DFT (r2SCAN) predicts that SnNa$_{4}$O$_{3}$ (space group Cc, #9) has a largest thickness-shear coupling k² of 4.2 %, a highest e$_{31}$,f under substrate clamping of 0.29 C/m² and a largest energy harvesting figure of merit e$_{31}$,f²/ε of 1.1 GPa.
DFT (r2SCAN) gives La4IrO7 (space group C2/m) a theoretical bandgap of 0.00 eV.